Within PBEsol ΔSCF on r2SCAN+rVV10 geometries, an S atom (in F3S; bonded to 3 F, and to C of the surface) of reacted SF4 (split into CH3F3S (with CH3 from the slab, with no bond to the surface) and F (on Si)) on silylated SiO2 (α-cristobalite, (101) face) with 2.4 –OSi(CH₃)₃ and 2.4 residual OH per nm² (adsorbed at a surface density of 0.61 × 10¹⁴ per cm²) (remark: not checked against measurements; one of several forms of this termination; other products may be lower) is found to have a core-level S 2p3/2 binding-energy shift (relative to S bonded to 4 F in gaseous SF4) of -3.95 eV. Within DD-PBE0 on HSE06 geometries, the Ga_Al–S_N pair in AlN (charge 0, spin 1/2, about Cs symmetry, nucleus: Ga with 3 N at 1.96 to 1.97 Å, 1 S at 2.36 Å and 1 Al at 2.63 Å, part of the defect and with the most spin) is found to have a quadrupole coupling eQVzz/h of ⁶⁹Ga of 10.2 MHz and a net spin on the atom (in its Voronoi cell) of 0.294 electrons.